- TaNb5W4Mo2 (I4mm): MACE-MPA-0 (machine-learned potential) vt (polycrystal) 2.524 km s⁻¹, Debye temperature derived from elastic moduli 329.1 K
- Zr₃C(112̄0) (R3̄m, No. 166), film thickness 9.7 Å: HSE workfunction 3.0 eV
- NiCuIn₃ (P3m1, No. 156), point defect Va_In⁰ (next to 3 Cu, 6 In and 2 Ni), 30 atoms/cell: optPBE-vdW (remark: doubtful) electronic DOS in a window of about ±0.4 eV centered on the Fermi energy 0.322 states/eV per atom
- SrRu₂GeP (I4mm, No. 107), point defect Fe_Ru, 1-in-10 replacement: HSE electronic DOS in a window of about ±0.4 eV centered on the Fermi energy 0.330 states/eV per atom